compound & space group & case & method & E − E(R3 ordering) [meV/atom] \\
\hline
SiGeSb$_2$Se$_6$ & R$\bar{3}$ & R$\bar{3}$ atomic arrangement with 0% mixed pairs & MACE-MPA-0+D3(BJ) (machine-learned potential) & 1.491 \\